Formula, Symmetry, System, Method, Remark, Result
cobalt nickel silicide CoNi2Si6, No. 71, -1% uniaxial strain parallel to [100], PBEsol, -, longest distance from Si to its first shell of neighbours 2.329 Å
CsRbClI, P4mm, -, PBEsol, -, lattice constant a 4.990 Å; lattice constant c 7.519 Å; density 3.376 g/cm³; mean distance to the nearest neighbour 3.384 Å; shortest distance from Rb to its first shell of neighbours 3.228 Å; longest distance from Rb to its first shell of neighbours 3.545 Å
Mg3Tm, Pm-3m, -, PBE+U, -, magnetic moment 0.27 μB/atom
Ga2CS, No. 156, -, PBEsol, -, lowest optical phonon at the zone centre (negative if imaginary) 96.87 cm⁻¹
GeSSe, No. 156, -, PBE+D3(BJ), -, elastic constant C44 12.49 GPa
tungsten vanadium carbide WVC2, No. 25, +3.6% [001]/[100] shear strain, r2SCAN, -, mean distance to the nearest neighbour 2.115 Å; shortest distance from W to its first shell of neighbours 2.139 Å; longest distance from W to its first shell of neighbours 2.196 Å
strontium tin titanium oxide Sr2SnTiO6, No. 38, -, PBEsol, -, volume 13.0 Å³/atom
scandium gallium aluminum nitride Sc2GaAlN4, No. 156, -, PBEsol, -, formation energy -1.37 eV/atom
Ti4CN3, No. 65, "+1% biaxial strain in (100), no Poisson relaxation", PBE, -, "density of states within about 0.2 eV of the Fermi level 0.384 states/eV per atom; energy relative to the unstrained cell 3.816 meV/atom; mean in-plane stress, positive in tension 6.313 GPa"
PbZn2SeTe2, No. 8, -, r2SCAN+rVV10, doubtful: it includes the strain energy of another functional's geometry, formation energy -0.45 eV/atom
InAlAsBi, No. 25, -, PET-MAD-S 1.6+D3(BJ) (machine-learned potential), -, volume 29.6 Å³/atom
Sn2Ge2SeS2Te, Pm, +1.6% uniaxial strain along [001], PBE0@PBE, -, computed band gap 1.28 eV
intermetallic NbMnCoAl, No. 216, under biaxial strain of -0.5% in the (001) plane, PBEsol, -, density 7.654 g/cm³; mean distance to the nearest neighbour 2.544 Å; shortest distance from Co to its first shell of neighbours 2.544 Å; longest distance from Co to its first shell of neighbours 2.544 Å; strain normal to the (001) plane 0.382 %
CoMg3O4, Pm, -, LDA, -, magnetic moment 0.00 μB/atom
NaLiAsPN4, No. 82, +1.5% uniaxial strain parallel to [001], PBEsol, -, lattice constant a 4.924 Å; lattice constant c 7.250 Å; density 3.625 g/cm³; mean distance to the nearest neighbour 1.821 Å; shortest distance from N to its first shell of neighbours 1.649 Å; longest distance from N to its first shell of neighbours 1.811 Å
MnAs2O6, No. 162, "-2.4% uniaxial deformation along [11-20], cell otherwise fixed", PBE, -, mean distance to the nearest neighbour 1.887 Å; shortest distance from As to its first shell of neighbours 1.846 Å; longest distance from As to its first shell of neighbours 1.863 Å